DFT-LDA gives arsenic incorporated on the selenium sublattice in tetragonal AgAlSnSe$_4$ (space group I$\bar{4}$, tetragonal) (1 of 20 replaced) a net spin moment of the cell of 1 μB and a largest spin moment on one atom of 0.686 μB.